Task: estimate the r2SCAN result for ZnGe2F6 in C2/c.
Answer: VB1–VB2 splitting 0.00 eV

Task: estimate the r2SCAN+rVV10 result for tetragonal Fr5HF4 in I4/m, tetragonal.
Answer: VB1–VB2 splitting 2.65 eV

Q: What does r2SCAN+rVV10 give for hexagonal BiNa2K4As in P-6m2, hexagonal?
A: The VB1–VB2 splitting is 0.00 eV.

Q: What does r2SCAN give for rhombohedral La3TlRb4O8 in R-3m, rhombohedral?
A: The VB1–VB2 splitting is 0.00 eV.

Q: What does r2SCAN give for trigonal PaTlTeO6 in P-31c, trigonal?
A: The VB1–VB2 splitting is 0.45 eV.

Q: What does r2SCAN+rVV10 give for RbNaY2Cl8 in P2/m?
A: The VB1–VB2 splitting is 0.00 eV.

Q: What does r2SCAN+rVV10 give for monoclinic ordered CsIn0.5Al0.5Se2 in C2, monoclinic?
A: The VB1–VB2 splitting is 0.11 eV.

Q: What does r2SCAN give for monoclinic LaBS3 in P2_1/m, monoclinic?
A: The VB1–VB2 splitting is 0.24 eV.

Task: estimate the r2SCAN result for monoclinic Ca2Mg5Si8O24H2 in C2/m, monoclinic.
Answer: VB1–VB2 splitting 0.02 eV

Q: What does r2SCAN give for monoclinic SnZnSi2O6 in C2/c, monoclinic?
A: The VB1–VB2 splitting is 0.46 eV.

Task: estimate the r2SCAN+rVV10 result for orthorhombic SnSr3H2 in Cmcm, orthorhombic.
Answer: VB1–VB2 splitting 0.16 eV

Task: estimate the r2SCAN result for CsCl-type CsAu in Pm-3m.
Answer: VB1–VB2 splitting 1.85 eV

Task: estimate the r2SCAN+rVV10 result for orthorhombic AgYBaTe2S in Cmcm, orthorhombic.
Answer: VB1–VB2 splitting 0.03 eV

Task: estimate the r2SCAN+rVV10 result for monoclinic Tl3SeF in P2_1/m, monoclinic.
Answer: VB1–VB2 splitting 0.70 eV

Task: estimate the r2SCAN+rVV10 result for monoclinic C7H3AgN2O2S in P2_1/c, monoclinic.
Answer: VB1–VB2 splitting 0.00 eV

Q: What does r2SCAN give for orthorhombic AuYOTe in Cmme, orthorhombic?
A: The VB1–VB2 splitting is 0.50 eV.